DFT results

Pd8Mn (I4/mmm), spin polarization neglected by r²SCAN (remark: doubtful: it includes the strain energy of another functional's geometry) => E − E_FM (FM-initialized reference) 2943 meV per Mn atom
InMnGaCl6 (P312), ferromagnetic (10-11) sheets with alternating magnetization by vdW-DF-C09 (remark: doubtful: it includes the strain energy of another functional's geometry) => E − E_FM (FM-initialized reference) -2.96 meV per Mn atom
MnPd2Al4 (R-3m), spin polarization neglected by LDA (remark: doubtful: it includes the strain energy of another functional's geometry) => E − E_FM (FM-initialized reference) 50.74 meV per Mn atom
Mn2AlSi (I4/mmm), ferromagnetic (100) sheets with alternating magnetization by r2SCAN-L (remark: doubtful: it includes the strain energy of another functional's geometry) => E − E_FM (FM-initialized reference) 94.64 meV per Mn atom